Calculated properties

LDA gives a Ge-on-Si substitution (Ge_{Si}) in ZrVCoSi2 (space group I-4m2) (25% Ge) a DOS near E_F (about ±0.4 eV) of 0.976 states/eV per atom, a spin polarisation of the electronic states near the Fermi level of 11.74 %, a total magnetization of the cell of 3.109 Bohr magnetons and a maximum local spin moment of 0.808 Bohr magnetons.